Computed values

[r²SCAN+rVV10//rev-vdW-DF2] H–P bond cleavage in adsorbed PH on Ru(0001), leaving H* and P* (remark: not checked against measurements): reaction energy (each species adsorbed separately) = -0.63 eV
[optB88-vdW//rev-vdW-DF2] H loss from cyclo[CH2CH2CH2CH2CHCH]* to the surface, giving cyclo[CH2CH2CH2CHCHCH]* + H*, on Mo(111) (remark: not checked against measurements): reaction energy (each species adsorbed separately) = -0.29 eV